Fe2Ga2O5 [P-3m1] | r2SCAN+rVV10 | mass density: 5.632 g/cc | mean nearest-neighbour (NN) spacing: 1.932 Å | unit-cell parameter a: 3.117 Å | lattice parameter c: 11.60 Å | d_avg (O site to first-shell neighbours): 2.023 Å
SbB2NAs2 [Imm2], at 1 GPa | MS-B86bl | density of states within about 0.2 eV of the Fermi energy: 0.224 states/eV per atom
CaNiSb2 [P4/nmm] | SevenNet-0 (machine-learned potential) | cell volume per atom: 23.4 Å³/atom
MnMoTaV [P42/mmc] | OFR2 | density of states within about 0.2 eV of the Fermi energy: 0.694 states/eV per atom
C2N2 [Pbca], +1% biaxial strain in the (001) plane | HSEsol | calculated lowest direct bandgap: 6.221 eV
Ca2PtRhSi2 [P21/m] | HSE06 hybrid DFT | calculated band-gap energy: 0.00 eV
Ti2Se3 [R-3m], -1% uniaxial strain along [11-20] | GFN1-xTB (tight binding) | cell volume per atom: 19.9 Å³/atom
BaLa5S8 [I-4] | HSE06 hybrid DFT | elastic stiffness coefficient c33: 115.3 GPa | elastic stiffness coefficient c44: 32.59 GPa | polycrystalline Poisson's ratio ν (Hill average): 0.349 | longitudinal sound velocity v_l (polycrystalline): 4.438 km/s | transverse wave speed c_T in a polycrystalline solid: 2.137 km/s | Debye characteristic temperature from elastic data: 246.4 K
C3NbTa2V [Cm] | PET-OMat-S (machine-learned potential) | Voigt–Reuss–Hill shear modulus: 135.2 GPa | Young's modulus (Voigt–Reuss–Hill average): 339.8 GPa | polycrystalline Poisson's ratio ν (Hill average): 0.257 | longitudinal sound velocity v_l (polycrystalline): 6.238 km/s | transverse wave speed c_T in a polycrystalline solid: 3.568 km/s | Debye characteristic temperature from elastic data: 514.0 K
F3InNb [Pm-3m], on the lattice of VInF3 | DFT (PBEsol) (remark: doubtful: a missing or small moment may come from starting with too little spin, or none) | density of states within about 0.4 eV of the Fermi energy: 0.978 states/eV per atom
Cr3Al2B2 [Cmmm] | PET-OMat-S (machine-learned potential) (remark: not the ground state; without LO-TO splitting) | highest phonon wavenumber at q = 0 (without LO–TO splitting): 874 cm⁻¹
Ba4AgAuO6 [Cmcm] | sX-LDA | calculated band-gap energy: 2.80 eV